At the GGA-PBE level, rhombohedral ScInO3 (R3c, #161) shows a theoretical minimum direct band gap of 2.722 eV.

At the GGA-PBEsol level, hexagonal ScY3B8 (P6/mmm, #191) shows a density of states within about 0.4 eV of the Fermi energy of 0.338 states/eV per atom and an energy relative to the composition-weighted average of ScB2 and YB2 in their P6/mmm forms of 20.58 meV atom⁻¹.